NbPd₄Zn₅ (P4/mmm) by DFT (r2SCAN) → color coordinate L* 81, color coordinate a* 1, CIELAB yellow-blue coordinate b* 9, C*ab 9
Ba₂Au₃Sn₄Bi (P4̄m2) by DFT (r2SCAN) → color coordinate L* 80, color coordinate a* 1, CIELAB yellow-blue coordinate b* 1, C*ab 1